With DFT (PBEsol), we obtain for a nanosheet of ZrSnS4 (on the lattice of ZrSnSe4) an electron affinity of 6.3 eV. Calculations on a nanosheet of GeBi2SeTe3 with DFT (LDA) (remark: doubtful) yield an electron affinity of 5.2 eV.